trigonal Ag9InAuBi in P3m1, trigonal / PET-OMAD-S (machine-learned potential) / bulk modulus K 98 GPa
rhombohedral KInS2 in R-3m, rhombohedral, +1.5% biaxial strain in the (0001) plane, other dimensions held / TASK / m_e* 0.53 mₑ
orthorhombic PbCd4Se5 in Imm2, orthorhombic, +1.5% biaxial strain in the (010) plane / WC / calculated band-gap energy 1.08 eV
orthorhombic silicon dioxide in Pna21, orthorhombic, +1.5% biaxial strain in the (001) plane / vdW-DF2 / hole conductivity effective mass (directional harmonic mean) 2.748 mₑ / strain energy 1.435 meV/atom / average of the two in-plane principal stresses (tension taken as positive) 1.039 GPa
rhombohedral In2Ga2P3As in R3m, rhombohedral, +1.5% uniaxial strain along [0001] / PBEsol / average volume per atom 23.5 A^3/atom
AlB2N3 in R32, at 1 GPa / rVV10 (remark: doubtful) / m_e* 0.71 mₑ
orthorhombic zinc metatitanate in Pna21, orthorhombic, +3% biaxial strain in the (001) plane / rigid-ion Morse (force field) (remark: doubtful) / average volume per atom 10.4 A^3/atom
monoclinic CoNiSi2 in P21, monoclinic, +1% uniaxial strain along [001] / PBE / average volume per atom 11.2 A^3/atom